Calculated properties

Si(100)-(2×1), with one F on each dimer atom, etch step (*Ge)SiF3 + HF(g) → *GeH + SiF4(g) (HF breaking the last Si-Ge back bond; once the site has reacted with 2 F2; Ge in place of two of the site's Si neighbours), 1.18 nm² cell | rev-vdW-DF2//r2SCAN+rVV10 (remark: r2SCAN+rVV10 missed its lab check on barriers; a barrierless path may exist; a higher saddle may lie on the way; a lower path may exist; other bonds change too; the saddle covers only a later part of the step) | ΔE‡ relative to the initial state 1.24 eV | ETS − E_separated reactants 0.27 eV
low-density a-InGaZnO4 (ρ = 5.24 g/cm³), O atom (bonded to 2 In and 1 Zn; 3.27 Å from the defect) at an O vacancy holding one H (charge -1; as H on metal; the missing O was bonded to 2 Ga and 1 Zn; nearest metals Ga at 1.8 Å, Ga at 1.9 Å, Zn at 2.4 Å, Zn at 3.1 Å and Zn at 3.3 Å) | r²SCAN (remark: such values missed their lab check; a learned potential made the glass; metals trap two of the electrons, and in HSE06 such forms are almost never as stable as charge +1) | nuclear quadrupole coupling constant C_Q of ¹⁷O 4.03 MHz | EFG tensor asymmetry 0.45
a-In–Ga–Zn–O with cation ratio In:Ga:Zn = 3:1:2, O atom (bonded to 2 Ga and 1 Zn; to 1 In, 2 Ga and 1 Zn without the defect; 2.70 Å from the defect) at an O vacancy (charge +2; the missing O was bonded to 1 In, 1 Ga and 2 Zn; nearest metals Ga at 1.9 Å, In at 2.4 Å, Zn at 2.4 Å, Zn at 2.9 Å and Zn at 3.0 Å) | r²SCAN (remark: not checked against measurements; a learned potential made the glass; includes a lasting rearrangement of the glass; without the cell's charged background, about 0.2 eV higher per unit of positive charge; with the core hole its sign may differ) | initial-state O 1s core-level binding energy shift relative to the O average in the defect-free film 0.35 eV | change in the atom's initial-state O 1s binding energy on introducing the defect 0.51 eV
Al3Sc, (223) surface, L12 structure, unreconstructed, vicinal to (111), lowest-energy edge termination in PBEsol at midway chemical potentials, whose least coordinated atom is Sc with 7 neighbours, with 0.33 more Sc atoms per period than the crystal and its terraces would have | GGA-PBEsol (remark: not checked against measurements) | vacuum work function 4.07 eV
borophosphosilicate glass with three B and two P to 14 Si (modelled as Si28B6P4O75), one H2O molecule, at one cell's lowest site, centred 2.32 Å from the nearest atom of the undisturbed glass, closest contact H to O 1.54 Å | r2SCAN on r2SCAN+rVV10 geometries (remark: not checked against measurements; the glass is a bond-switching model) | insertion energy (from the gas phase, negative when bound) -0.78 eV
sandwich of non-crystalline Al2O3 between TiN(001) slabs (oxygen content raised by 5.2 atoms per nm²), Al atom (bonded to 5 O at 1.75 to 1.99 Å; 4.0 Å into the amorphous Al2O3 from the electrode's outer plane) in a stack | LAK ΔSCF on r2SCAN geometries (remark: atoms' shifts narrowly missed their lab check; one small model of the interface; the stack has a lower, rebuilt form; the shift's zero is unsure by a few tenths of an eV; the frozen core made Al's shifts 12% off in test molecules) | Al 2p XPS chemical shift referenced to the average binding energy of amorphous Al2O3 sites 3 to 5.5 Å from the metal -0.32 eV
gas-phase reaction HfCl(OH)3 → Hf(OH)3 + Cl | ωB97M(2)//PBE0-D3(BJ) (remark: not checked against measurements) | bond-breaking enthalpy at 298 K 512.6 kJ mol⁻¹
amorphous SiO2 with an OH coverage of 4.1 nm⁻², etch step (*O)3SiF + HCl(g) → (*O)2SiClF + *OH (HCl breaking the Si-O back bond), at a site where one Si atom starts bonded to F at 1.58, O at 1.60, O at 1.61, O at 1.63 Å, 1.45 nm² cell | r2SCAN+rVV10 (remark: one patch of a glass that a learned potential made; one site of one small amorphous model; the reference surface relaxed to a lower form; the surface is metastable, as it has a lower form) | r(Si-Cl) at the TS, bond formed 2.50 angstrom | r(O-H) at the TS, bond formed 1.05 angstrom | Cl-H separation at the saddle point (bond broken in the reaction) 1.80 angstrom | Si-O separation at the saddle point (bond broken in the reaction) 1.80 angstrom | lower bound on the barrier's imaginary frequency along the reaction coordinate at the transition state 144 cm-1
an extra Ru atom in amorphous ZrO2, charge 0, mean over cells | r²SCAN (remark: a learned potential made the glass) | Bader charge on the ruthenium (Ru) atom before migration 0.34 e | total spin moment at the initial state (IS) of the hop 0 Bohr magnetons | distance from Ru to its nearest atom at the start of migration 2.07 angstrom | E_strain(IS) of the amorphous host, migration 1.20 eV
Mo(110), with half a layer of O in threefold hollows (2×1), surface O atom (bonded to 3 Mo, and to Al of the adsorbate; 0.1 Å above the adsorbate-free surface's top heavy atom) beside intact adsorbed AlEt3, coverage 0.89 per nm² | r2SCAN+rVV10 (remark: at best metastable, as a reacted form is lower) | length of the shortest oxygen–molybdenum bond 2.06 angstrom | longest O–Mo bond length 2.20 angstrom | O(surface)-Al(adsorbate) bond distance 1.86 angstrom
monoclinic HfO2 (space group P21/c), Hf-site Ir, net spin 0 μB at charge -5 and 1 μB at charge -6, in a metastable form at charge -5 | r²SCAN (remark: the same atoms are lower as another defect; an unsure charge correction; one charge would lose its carrier to a band; the host also self-traps holes; from an extrapolated curve; such barriers missed their lab check, and real ones can be far lower) | Marcus barrier for hole capture in charge state -6 2.21 eV
inward diffusion of C at the Si-terminated tetragonal WSi2(112) surface, 1.2 C atoms/nm², from its most stable site up to 2.15 Å deep to that 2.15 to 4.3 Å deep | r2SCAN+rVV10 on rescaled rev-vdW-DF2 geometries (remark: not checked against measurements; the saddle leads to a state with a displaced host atom) | effective barrier for the overall process, ZPE not included 1.69 eV
gaseous CoH(chd), name: (1,3-cyclohexadiene)hydridocobalt | PBE0-D3(BJ)//ωB97X-D3(BJ) (remark: not checked against measurements; a ground state's spin is unsure) | EA_adiab 0.58 eV | vertical photodetachment energy of the anion 1.15 eV
gas-phase elimination of atomic bromine from RuCl3Br⁺ yielding RuCl3⁺ | ωB97M-V//ωB97X-D3(BJ) (remark: not checked against measurements) | dissociation energy at 0 K 1.87 eV
Si0.5Ge0.5(100)-(2×1) with the dangling bond of every dimer atom saturated by one H, C atom (in C5H3F6O2; bonded to H and 2 C) of reacted hexafluoroacetylacetone (enol) (turned into C5H3F6O2 (with H from the slab, on Si)), coverage 0.82 per nm² | r2SCAN ΔSCF on r2SCAN+rVV10 geometries (remark: its lab check passed, but had no case like this; one random arrangement of the alloy; other products may be lower) | binding energy Eb of the carbon 1s level with respect to the vacuum level of the surface without adsorbates (calibrated to one measured line) 289.48 eV
Sc in place of one Ru atom 4.2 Å below the Ru(0001) surface | rev-vdW-DF2 (remark: this method missed its lab check on pure metals) | formation energy of substitutional Sc on the Ru site (referenced to the elemental solids) -0.20 eV
BaSb3 (space group C2/m), r2SCAN structure, axes c < b < a | LAK + Boltzmann transport with a constant mean free path (remark: the same calculation in r2SCAN missed its lab check; without dispersion, so weakly bound layers or chains may lie too far apart; its Fermi surface is small, so slight doping could change this greatly; the mean Hall coefficient's sign depends on the scattering that is assumed; so anisotropic that a polycrystal's value can lie far from the mean) | direction-averaged ordinary low-field Hall coefficient RH at 295 K (negative for electrons) -23.4 ×10⁻¹⁰ m³/C
a-SiBCN containing 8 at.% H (Si28B24N54C8H10 cell), reaction Si-N + H2 → Si-H + H-N of one molecule with one Si-N bond, at one 1.97 Å bond picked for a low transition state, with the attacked Si bonded to 4 N, and the leaving N to 1 B and 3 Si at angles of 82°, 106° and 126° to the bond | r2SCAN+rVV10 (remark: the glass is a bond-switching model; this glass's gap and easiest reactions may be those of defects) | zero-point correction ΔE_ZPE for the intact molecule adjacent to the bond before reaction (vs. isolated molecule and pristine glass) 0.05 eV | ZPE correction to the TS energy (relative to the gas-phase molecule and the empty glass) 0.14 eV | zero-point energy correction to the reaction energy (relative to the free gas and the empty glass) 0.32 eV
Cu adatom on fcc Cu(311), ideal cut | RPBE + transition-state theory with r2SCAN vibrations (remark: the same calculation in r2SCAN missed its lab check) | log₁₀(D∥ / cm² s⁻¹) of the defect at 300 °C, parallel to [0-11] -4.8 | log10(δD_s / cm³ s⁻¹) at 100 °C along [0-11] -16.4 | log10(δD_s / cm³ s⁻¹) at 300 °C along [0-11] -14.3 | log10(δD_s / cm³ s⁻¹) at 400 °C along [0-11] -13.7
a-GaZnO (Ga:Zn = 1:1), O atom (bonded to 1 Ga and 3 Zn; 3.11 Å from the defect) at an O vacancy (charge 0; the missing O was bonded to 2 Ga and 1 Zn; nearest metals Ga at 1.4 Å, Zn at 1.8 Å, Ga at 2.1 Å, Ga at 3.3 Å and Zn at 3.3 Å) | r²SCAN (remark: not checked against measurements; a learned potential made the glass; with the core hole its sign may differ) | initial-state O 1s core-level binding energy shift relative to the O average in the defect-free film -0.04 eV | change in the atom's initial-state O 1s binding energy on introducing the defect -0.10 eV
decomposition of surface-bound SiCl2CH3 to surface-bound CH3 and SiCl2 on silicon-terminated NbSi2(10-12) | harmonic transition-state theory on r2SCAN+rVV10//rev-vdW-DF2 (remark: the same calculation in rev-vdW-DF2 missed its lab check on barriers) | log10 of the forward rate coefficient in s⁻¹ at 200 °C 1.5 | log10 of the forward rate coefficient in s⁻¹ at 300 °C 3.4 | log10 of the forward rate coefficient in s⁻¹ at 400 °C 4.7 | log10 of the reverse reaction rate per site in s⁻¹ at unit coverages and 300 °C 2.7
an O vacancy with 2 N in place of 2 O beside it near the interface of amorphous Al2O3 on amorphous InGaZnO4, 0.4 Å into the amorphous Al2O3 from interface 2 | HSE06 (remark: one site in one model; one charge is only metastable; the defect moves or rebonds away from this site; includes a wider rearrangement of the stack; this method missed its lab check) | (+1/0) charge transition level above the a-InGaZnO4 VBM 2.68 eV
CH3CH(CH3)OH(a) → CH3CH(CH2)OH(a) + H(a) on the Ir(111) surface with a preadsorbed fluorine density of 11.6 atoms/nm², 1.03 nm² cell | rev-vdW-DF2 (remark: this method missed its lab check on clean surfaces' barriers; any barrier to entering the layer is left out) | ETS − E(gas-phase reactant) -1.81 eV
the aqueous half-reaction [RuO3(OH)(H2O)] + H⁺ + e⁻ ⇌ [RuO(OH)4] | PBE0-D3(BJ)/SMD//B3LYP-D4 with no outer waters (remark: the same calculation in ωB97M-V/SMD missed its lab check; the method's mean absolute error on like measurements is 0.38 V) | standard reduction potential vs. SHE 1.74 V